{"compound": "ordered HfS₀.₂₅Se₁.₇₅", "space_group": "Pm, No. 6", "system": "Ta dopant on a Hf site (Ta(Hf)) (site 3 of 4), substitution level 1/8", "method": "rVV10", "remark": "doubtful: the moment doesn't fit the electron count, so bands are partly filled on this k-mesh", "net magnetic moment of the simulation cell (spin only) [μ_B]": 0.781, "max. atomic spin moment ms [μ_B]": 0.316}
{"compound": "Y₂Pt₂Bi", "space_group": "P4/mbm, No. 127", "system": "(100) surface, 11.8 Å thick", "method": "r2SCAN meta-GGA", "mean NN distance [angstrom]": 2.872, "slab thickness between the outermost nuclei [angstrom]": 9.996, "minimum interatomic distance [angstrom]": 2.785}
{"compound": "Ba₂V₃O₉", "space_group": "P2₁, No. 4", "method": "HSE06 hybrid DFT", "E_f [eV/atom]": -2.85}
{"compound": "AuAg2", "space_group": "I41/amd", "system": "neutral Ag-on-Au antisite, 24-atom cell", "method": "r2SCAN meta-GGA", "average outward breathing displacement of the defect's nearest neighbours [angstrom]": -0.001, "max. displacement of host atoms [angstrom]": 0.014}
{"compound": "stannite Cu₂HgSiTe₄", "system": "Zn dopant on a Hg site (Zn(Hg)), substitution level 1/5", "method": "r2SCAN meta-GGA", "lattice constant a [angstrom]": 6.110, "unit-cell parameter c [angstrom]": 11.88, "⟨dNN⟩ (dopant site, 4-fold coordination) [angstrom]": 2.690, "per-atom volume change ΔV/V0 [%]": -1.003}
{"compound": "ordered Cd₀.₈₇₅Zn₀.₁₂₅Se₀.₆₂₅Te₀.₃₇₅", "space_group": "P3m1, No. 156", "system": "neutral Te antisite on the Se site (Te(Se)) (site 3 of 5), 48-atom supercell, elemental reference states", "method": "HSE06 hybrid DFT", "defect formation enthalpy ΔHf [eV]": 0.37}
{"compound": "trigonal Na₃InCl₆", "space_group": "P-31c, No. 163", "system": "(0001) surface, 18.5 Å thick", "method": "GW (G0W0 from PBE)", "calculated lowest direct band-gap energy E_dir [eV]": 6.868}
{"compound": "Cr3Ge", "space_group": "Pm-3n", "system": "Pb substituting for Cr, 1 in 24", "method": "AM05", "ΔE_sub [eV]": 5.23}
{"compound": "BiAlTe₃", "space_group": "P2₁/m, No. 11", "system": "(010) surface, 12.4 Å thick", "method": "DFT (PBEsol)", "VBM depth below vacuum [eV]": 5.14}
{"compound": "SrPtAuSn₂", "system": "(100)-oriented film, approximately 9 Å thick, indexed in the unit cell of the ordered structure", "method": "r2SCAN meta-GGA", "electron work function [eV]": 4.00}
{"compound": "Rb2HfCl6", "system": "(10-11) film, about 12 Å thick ({111} on the underlying cubic axes)", "method": "HSE06 hybrid DFT", "electron affinity χ [eV]": 2.26}
{"compound": "Cu3Au-type VIr₃", "system": "Pd dopant on a vanadium site (Pd(V)), substitution level 1/8", "method": "DFT (PBEsol)", "ΔE_sub [eV]": 2.56}